Calculations on a substitutional Rh impurity at the Cu site in T′-phase La2CuO4 (1 in every 5 substituted) with r2SCAN (remark: doubtful: the run may have ended in a false, metastable or unconverged electronic or spin state) yield a density of states within about 0.4 eV of the Fermi energy of 0.192 states/eV per atom, a DOS spin polarization near EF of -48.85 %, a total spin magnetic moment of the cell of 2.604 μB and a max. atomic spin moment ms of 0.940 μB.
Calculations on Tl substituting for In (9-fold site) in La3NiIn5 (P31m) (1 in 15) with HSE06 yield a density of states within about 0.4 eV of the Fermi energy of 0.381 states/eV per atom.
Calculations on Ti8Al2C3N3 (P3m1) with PBEsol yield a density of states within about 0.4 eV of the Fermi energy of 0.421 states/eV per atom.
Calculations on As4 Ca3 Cu4 F4 Pb1 (No. 107) with HSE06 yield a density of states within about 0.4 eV of the Fermi energy of 0.310 states/eV per atom.
With LDA, we obtain for Rh2 W1 (No. 69) a density of states within about 0.4 eV of the Fermi energy of 0.817 states/eV per atom.
Calculations on C5 Nb1 Si2 Ti2 (No. 156) with HSE06 yield a density of states within about 0.4 eV of the Fermi energy of 0.252 states/eV per atom.
With r2SCAN, we obtain for a substitutional Cr impurity at the Ru site in CsCl-type RuSi (No. 221) (1 in every 16 substituted) (remark: doubtful) a density of states within about 0.4 eV of the Fermi energy of 0.252 states/eV per atom.
With r2SCAN, we obtain for a substitutional Bi impurity at the Sc site in CrB-type ScSi (No. 63) (dopant: Bi, 25%) a density of states within about 0.4 eV of the Fermi energy of 0.472 states/eV per atom.
With r2SCAN, we obtain for a neutral B interstitial in D019 Co3Pt (24-atom supercell) a density of states within about 0.4 eV of the Fermi energy of 0.691 states/eV per atom, a DOS spin polarization near EF of -65.31 %, a total spin magnetic moment of the cell of 34.75 μB and a max. atomic spin moment ms of 1.985 μB.
Calculations on As1 In4 N2 P1 (No. 156) with r2SCAN+D4 yield a density of states within about 0.4 eV of the Fermi energy of 0.083 states/eV per atom.
Calculations on a neutral B interstitial in Pt1 Si2 Ti2 (No. 127) (30-atom supercell) with optB88-vdW yield a density of states within about 0.4 eV of the Fermi energy of 0.564 states/eV per atom.
With SCAN, we obtain for W2Mo3N5 (P-6m2) a density of states within about 0.4 eV of the Fermi energy of 0.572 states/eV per atom.
With r2SCAN+SOC, we obtain for Hf5Pt3 (I4/mcm) a density of states within about 0.4 eV of the Fermi energy of 0.932 states/eV per atom.
With PBEsol, we obtain for a neutral In vacancy (10-fold site) in NiIn5 (I4/mcm) (24-atom cell) (remark: doubtful) a density of states within about 0.4 eV of the Fermi energy of 0.447 states/eV per atom.
Calculations on a substitutional W impurity at the Zr site in Ni2 Si2 Zr1 (No. 129) (1 in every 8 substituted) with PBEsol yield a density of states within about 0.4 eV of the Fermi energy of 0.485 states/eV per atom.
Calculations on Sr12Y6CdAg11 (Amm2) with PBEsol yield a density of states within about 0.4 eV of the Fermi energy of 0.910 states/eV per atom.
Calculations on a substitutional Mg impurity at the Mn site in θ-MnN (No. 139) (1 in every 16 substituted) with r2SCAN+rVV10 yield a density of states within about 0.4 eV of the Fermi energy of 0.286 states/eV per atom, a DOS spin polarization near EF of 4.56 %, a total spin magnetic moment of the cell of 4.448 μB and a max. atomic spin moment ms of 3.441 μB.
With LDA, we obtain for a substitutional Bi impurity at the Ge site in Ge1 La1 Zr1 (No. 139) (1 in every 10 substituted) a density of states within about 0.4 eV of the Fermi energy of 1.238 states/eV per atom.
Calculations on a neutral missing W atom (site 1 of 3) in Al1 Ta1 W6 (No. 123) (32-atom supercell) with TASK yield a density of states within about 0.4 eV of the Fermi energy of 0.614 states/eV per atom.
Calculations on Ru1 Sn8 (No. 189) with LDA yield a density of states within about 0.4 eV of the Fermi energy of 0.570 states/eV per atom.
Calculations on In2SbSe (P4/mmm) with r2SCAN-L yield a density of states within about 0.4 eV of the Fermi energy of 0.321 states/eV per atom.
Calculations on a substitutional Sb impurity at the Sn site in Se2 Sn1 Ta1 (No. 187) (1 in every 9 substituted) with r2SCAN yield a density of states within about 0.4 eV of the Fermi energy of 0.351 states/eV per atom.
With MS-B86bl, we obtain for Cd1 O1 (No. 225) (remark: doubtful: the average over energy may be far from the value at the Fermi level itself, and can even change the other way) a density of states within about 0.4 eV of the Fermi energy of 0.273 states/eV per atom.
With HSE06, we obtain for HfTi3Al2C2 (P3m1) a density of states within about 0.4 eV of the Fermi energy of 0.260 states/eV per atom.